{"formula": "AlTa₂O₆", "sg": "P4₂/mnm", "xc": "HSE06, on the structure from r2SCAN", "ion-clamped dielectric constant from the HSE06 hybrid functional": 5.89}
{"formula": "barium trimolybdate", "sg": "P2₁/c", "xc": "HSE06, on the structure from r2SCANh", "ion-clamped dielectric constant from the HSE06 hybrid functional": 4.08}